Simulation summary

Task: estimate the B3PW91 result for GaInSSe2 (R3m).
Answer: calculated smallest direct gap 1.819 eV

Task: estimate the QSGW result for ScIn2N3 (P-3m1) (-0.5% biaxial strain in the (0001) plane).
Answer: calculated smallest direct gap 2.443 eV

Q: What does PBEsol0 give for Au2O3 (Fdd2)?
A: The calculated smallest direct gap is 3.618 eV.

Task: estimate the r²SCAN+D3(BJ) result for AsIMgZn (R-3m).
Answer: calculated smallest direct gap 1.508 eV